Simulation summary

a learned potential, at 300 K with vibrations, on a structure that the potential relaxed and DFT didn't gives RhIrAs in F-43m a V(300 K) from an ML potential including phonons of 15.43 A^3/atom. rev-vdW-DF2 predicts that ordered Sn0.5Ge0.5Se in No. 8 has a ΔE_f of -0.4 eV atom⁻¹. r2SCAN+rVV10 predicts that S2SbTl in No. 14 has a ΔE_f of -0.4 eV atom⁻¹. r2SCAN+rVV10 gives Cu3TaTe4 in P-43m a static ε_r of 9. DFT-r2SCAN predicts that HfKSe2 in No. 166 (wavelength: 633, thickness: 10) has a plasma energy (minimum over polarisation directions) of 1.10 eV, an optical transmission window width above the lowest-energy plasmon of 0.31 eV, a power reflection coefficient at 633 nm of 12 %, a −Re(ε)/Im(ε) at a wavelength of 633 nm of 0.00, a L* of 48 and an a* of 2. r2SCAN with the coupling to phonons gives SbTl3 in No. 167 a Sommerfeld constant γ from r2SCAN of 9.05 mJ/(mol K²). DFT-r2SCAN gives Cs2HgO2 in No. 139 a mass per unit volume of 5.83 g/cm^3, an energy above the convex hull of competing phases of -238 meV atom⁻¹ and an energy of cohesion of 2.66 eV atom⁻¹. DFT-r2SCAN predicts that KCu3Se2 in C2/m has an ε_elec from r2SCAN of 8.41. DFT-PBE gives Al2CoRu in No. 225 a V/N of 13 A^3/atom. DFT-r2SCAN gives ordered K0.5NaLi0.5SO4 in No. 147 a magnetic moment of 0.0 Bohr magnetons per atom. r2SCAN+rVV10 predicts that CuNbSe2 in No. 186 has a ΔE_f of -0.7 eV atom⁻¹. r2SCAN+rVV10 predicts that ordered Rb2Ba0.5Ca0.5Ag in No. 156 has a V/N of 60 A^3/atom. DFT-r2SCAN gives AsInPd5 in No. 123 a mass per unit volume of 10.60 g/cm^3, an energy above the convex hull of competing phases of -43 meV atom⁻¹, an energy of cohesion of 4.21 eV atom⁻¹ and a D(E_F) of 0.15 per eV per atom. r2SCAN, quasi-harmonic to first order gives Ca4Ge3N8Ti in No. 81 a c-axis CTE at 300 K (r2SCAN) of 12.9 ppm/K. r2SCAN+rVV10 predicts that Br6CdSn2 in No. 12 (remark: without LO-TO splitting) has an ω_max(Γ) of 164 1/cm. DFT-r2SCAN gives Ba(ClO2)2 in C2/m a mass per unit volume of 3.72 g/cm^3, an energy above the convex hull of competing phases of 375 meV atom⁻¹ and an energy of cohesion of 3.19 eV atom⁻¹.